Calculated properties

At the ωB97X-D3(BJ) level, gaseous MoCl5(SMe2) (name: pentachloro(dimethyl sulfide)molybdenum) shows a min. Mo-Cl distance (centre to ligand) of 2.237 angstrom, a max. central atom-ligand distance d(Mo-Cl) of 2.306 angstrom, a distance between the molybdenum and sulfur atoms of 2.603 angstrom, a smallest ∠(Cl–Mo–Cl) of 89 degrees, a ∠(Cl–Mo–Cl)_max of 176 degrees and a minimum bond angle θ(Cl–Mo–S) of 80 degrees. According to ωB97X-D3(BJ), gaseous MoCl4(OH)⁺ (singlet, cation of: tetrachloro(hydroxo)molybdenum) has a min. Mo-Cl distance (centre to ligand) of 2.163 angstrom, a max. central atom-ligand distance d(Mo-Cl) of 2.251 angstrom, a distance between the molybdenum and oxygen atoms of 1.799 angstrom, a smallest ∠(Cl–Mo–Cl) of 83 degrees, a ∠(Cl–Mo–Cl)_max of 123 degrees and a minimum bond angle θ(Cl–Mo–O) of 82 degrees.